Simulation summary

crystal & space group & theory & remark & result \\
\hline
MgHfGa intermetallic & P6₃/mmc & DFT-r2SCAN & - & mean Bader charge on magnesium atoms 1.52 e; mean Bader charge on hafnium atoms 0.66 e; mean Bader charge on gallium atoms -2.18 e \\
CdO & P42/mnm & DFT-r2SCAN & - & mh* (ab plane) 2.1 m₀; effective mass of holes in the c direction 0.29 m₀ \\
Ba₃PdBi intermetallic & P2₁/m & r2SCAN+rVV10 & - & Ba 5p PDOS per atom integrated over occupied states 6.0; Ba 5p-band center vs. EF (occupied states) -14.36 eV; Pd 4d PDOS per atom integrated over occupied states 9.7; Pd 4d-band center vs. EF (occupied states) -2.88 eV; Bi 6s PDOS per atom integrated over occupied states 1.9; Bi 6s-band center vs. EF (occupied states) -10.32 eV \\
Sc2IrAuGa4 & Amm2 & DFT-r2SCAN & - & L* 77; CIELAB a* 3; b* value 2; chroma C* 4 \\
lithium calcium actinium selenide (LiCa₂AcSe₄) & P2/m & r2SCAN+rVV10 & - & Ac 6d PDOS per atom integrated over occupied states 1.9; Ac 5f PDOS per atom integrated over occupied states 0.5; barycentre of the filled part of the Ac 5f band referenced to the valence band edge Ev -2.27 eV; Se 4p PDOS per atom integrated over occupied states 5.1; barycentre of the filled part of the Se 4p band referenced to the valence band edge Ev -1.47 eV \\
ScCu₂Zn intermetallic & Fm3̄m & DFT-r2SCAN & metallic, and in good metals electrons carry most of the heat & ratio of bulk to shear moduli (K/G) 3.34; speed of sound (longitudinal) 4.79 km s⁻¹; speed of sound (transverse waves) 2.22 km s⁻¹; mean sound velocity vm 2.50 km s⁻¹; Debye temperature 305 K; glass limit of κ_lat 0.87 W m-1 K-1 \\
Pd₁₁In₅ intermetallic & P2/m & DFT-r2SCAN & - & cell volume per atom 16.4 Å³ per atom \\
potassium cobalt scandium bromide (KCoScBr₆) & C2 & DFT-HSE06 & - & largest magnitude of the magnetisation integrated over one Co-centred atomic sphere 2.69 μB \\
Li2PbF6 & P-31m & DFT-r2SCAN & - & NN Li–F separation 2.00 Å; NN Pb–F separation 2.08 Å \\
BaO₈SiV₂ & P3̄ & DFT-r2SCAN & - & O 2p PDOS per atom integrated over occupied states 4.9; barycentre of the filled part of the O 2p band referenced to the valence band edge Ev -2.30 eV \\
Sc₆GaSn₂ intermetallic & P6̄2m & DFT-r2SCAN & - & calculated E_gap 0.00 eV \\
barium bismuth antimonide (Ba₂BiSb) & Amm2 & r2SCAN+rVV10 & - & absorption cross section per unit volume of a small sphere in water from 400 to 700 nm 9.9 μm²/μm³; absorption cross section per unit volume of a small sphere in water from 700 to 1350 nm 2.4 μm²/μm³ \\
cerium osmium silicide (CeOsSi₃) & I4mm & DFT-r2SCAN & - & 5d-projected local density of states at the Fermi level per eV per cerium atom 0.19; 4f-projected local density of states at the Fermi level per eV per cerium atom 1.84; 5d-projected local density of states at the Fermi level per eV per osmium atom 0.32; 3p-projected local density of states at the Fermi level per eV per silicon atom 0.16 \\
yttrium cobalt telluride (Y₄CoTe) & Pnma & DFT-r2SCAN & - & NN Y–Co separation 2.83 Å; NN Y–Te separation 3.17 Å \\
AsCo₂NSr & Cmcm & DFT-HSE06 & - & calculated E_gap 0.00 eV \\
β-Y2Si2O7 & C2/m & DFT-r2SCAN & - & effective electron mass at 22° to the c direction 0.53 m₀; electron effective mass m* along a direction tilted 22° from the reciprocal axis a* 0.57 m₀; electron effective mass along b 0.62 m₀ \\
Co2NiRh3 & Cmmm & r2SCAN+SOC & - & μ_orb of Ni (spins ∥ c) 0.062 μB; Ni orbital magnetic moment (spin quantization axis along a) 0.055 μB \\
C₆H₃Cl₂OTl & C2 & r2SCAN+rVV10 & - & E_form -0.21 eV per atom \\
SeTe₃ & P4/mmm & r2SCAN+rVV10 & - & worst-axis ρ0λ 7.29 ×10⁻¹⁶ Ω m² \\
ZrRhAu intermetallic & P6₃/mmc & DFT-r2SCAN & - & reflectance dip wavelength 740 nm; reflectance R(λ_dip) 44 % \\
strontium lanthanum oxide (Sr₃La₄O₉) & Cc & DFT-r2SCAN & - & elastic constant C46 -0.4 GPa \\
BaCu₈Mg₂O₂₆V₆ & Pm & r2SCAN+U & - & mean Bader charge on barium atoms 1.68 e; mean Bader charge on copper atoms 1.27 e; mean Bader charge on magnesium atoms 1.77 e; mean Bader charge on vanadium atoms 2.28 e; mean Bader charge on oxygen atoms -1.12 e \\
CuMn₅O₁₆P₄ & P2₁ & r2SCAN+U & - & mean Bader atomic volume of copper 11.7 Å3; mean Bader atomic volume of manganese 11.2 Å3; mean Bader atomic volume of phosphorus 2.8 Å3; mean Bader atomic volume of oxygen 14.6 Å3 \\
GdAl3(BO3)4 & C2 & DFT-r2SCAN & - & n-type DOS effective mass 28 m₀; NC (300 K) 3.7e+21 cm⁻³; energy offset of the next same-spin conduction band 0.00 eV; separation between Ec↑ and Ec↓ 1.29 eV; effective hole mass 32 m₀; m*_DOS,h 12 m₀ \\
Ni₅Rh₂Pd₂ intermetallic & P1̄ & DFT-r2SCAN & - & 3d-projected local density of states at the Fermi level per eV per nickel atom 1.10; 4d-projected local density of states at the Fermi level per eV per rhodium atom 0.87; 4d-projected local density of states at the Fermi level per eV per palladium atom 0.58 \\
AsCd₂P₃Sn₂ & C2 & GW (G0W0 from r2SCAN) & - & calculated E_gap 0.93 eV \\
ZrGa2 & Imma & DFT-r2SCAN & - & real part of the dielectric function at 633 nm 5.7; imaginary part of the relative permittivity at 633 nm 24 \\
Ac2ZrP2N6 & R-3m & DFT-r2SCAN & - & calculated direct band gap 2.48 eV; bandgap calculated with spin–orbit coupling (SOC) 1.96 eV \\
CaMg₄Zn₂ intermetallic & Cmmm & DFT-r2SCAN & - & compression modulus 42 GPa \\
La2MgIr2 & Immm & DFT-r2SCAN & - & imaginary dielectric function ε2 (interband only) at 3 eV 18; imaginary dielectric function ε2 (interband only) at 5 eV 8.7 \\
strontium tin oxide (SrSnO₂) & Pmmn & r2SCAN+rVV10 & - & band-gap shift per unit pressure -11.1 meV/GPa; calculated ∂Eg/∂(ln V) 0.36 eV; calculated hydrostatic deformation potential of the lowest direct gap (dE/d ln V) 0.25 eV; K 32.8 GPa \\
BiCl₂KO₄S & P2₁2₁2₁ & DFT-r2SCAN & - & K 3p PDOS per atom integrated over occupied states 6.0; barycentre of the filled part of the K 3p band referenced to the valence band edge Ev -10.90 eV; Bi 6s PDOS per atom integrated over occupied states 1.9; barycentre of the filled part of the Bi 6s band referenced to the valence band edge Ev -8.10 eV; Bi 6p PDOS per atom integrated over occupied states 1.4; barycentre of the filled part of the Bi 6p band referenced to the valence band edge Ev -3.03 eV \\